EV93 run on wadsleyite (Mg2SiO4) (Imma), As substituting for Si, 1 in 4 finished: M_tot per cell = 0.998 μB, maximum atom-resolved spin moment = 0.258 μB
HSEsol run on Nb-Fe compound NbFe2 (Fd-3m), copper-for-iron substitution, substituted fraction x = 1/16 (remark: doubtful) finished: M_tot per cell = 36.16 μB
r²SCAN+rVV10 run on calcium ruthenium oxide (Ca3RuO6) (R-3), fluorine-for-oxygen substitution (site 2 of 2), substituted fraction x = 1/24 finished: M_tot per cell = 9 μB, maximum atom-resolved spin moment = 1.447 μB
GGA-PBEsol run on cubic MgO2, ruthenium-for-magnesium substitution, substituted fraction x = 1/8 finished: M_tot per cell = 2 μB, maximum atom-resolved spin moment = 0.882 μB
HSE run on AsGa3NP (P3m1), neutral arsenic vacancy (site 1 of 2), calculated in a cell of 36 atoms (remark: doubtful) finished: M_tot per cell = 1 μB
r²SCAN run on In6P4AsSb (P3m1), neutral Sb-on-In antisite (site 5 of 6), 36-atom cell (remark: doubtful) finished: M_tot per cell = 0.221 μB, maximum atom-resolved spin moment = 0.043 μB
r²SCAN run on chalcopyrite MgP2Si (I-42d), cobalt-for-magnesium substitution, substituted fraction x = 1/16 finished: M_tot per cell = 3 μB, maximum atom-resolved spin moment = 2.258 μB
GGA-PBEsol run on SrMg2H6 (P4/mmm), Au substituting for Mg, 1 in 8 (remark: doubtful: the moment doesn't fit the electron count, so bands are partly filled on this k-mesh) finished: M_tot per cell = 0.778 μB, maximum atom-resolved spin moment = 0.170 μB
PBEsol+D3(BJ) run on wurtzite-kesterite Ag2S4SiZn, bismuth-for-sulfur substitution (site 4 of 4), substituted fraction x = 1/16 finished: M_tot per cell = 1 μB, maximum atom-resolved spin moment = 0.200 μB
AM05 run on tantalum oxide (Ta2O5) (Cmmm), tellurium-for-tantalum substitution, 12.5% Te doping (remark: doubtful) finished: M_tot per cell = 0.332 μB, maximum atom-resolved spin moment = 0.071 μB
r²SCAN+rVV10 run on Ag2BeSe4Si (I-4), manganese-for-silver substitution (site 1 of 2), 10% Mn doping finished: M_tot per cell = 4.074 μB, maximum atom-resolved spin moment = 3.978 μB
DD-RSH-CAM run on pyrite-type SnO2 (Pa-3), Zn substituting for Sn, 1 in 16 finished: M_tot per cell = 2 μB
SCAN+rVV10 run on sodium strontium thallium chloride (NaSr2TlCl6) (R3), zinc-for-thallium substitution, substituted fraction x = 1/4 finished: M_tot per cell = 0.998 μB, maximum atom-resolved spin moment = 0.394 μB
GGA-PBEsol run on Pt-Ni compound Pt7Ni (Fm-3m), neutral oxygen interstitial defect, calculated in a cell of 32 atoms (remark: doubtful) finished: M_tot per cell = 5.769 μB
HSE run on chromium titanium zirconium nitride (Cr2TiZr2N5) (R3m), neutral zirconium vacancy (site 1 of 2), calculated in a cell of 40 atoms (remark: not the ground state; doubtful: the k-mesh, or the interpolation on it, may be too coarse) finished: M_tot per cell = 18 μB
LDA run on BCa2FN2 (Pnma), silicon-for-boron substitution, substituted fraction x = 1/8 finished: M_tot per cell = 1 μB, maximum atom-resolved spin moment = 0.425 μB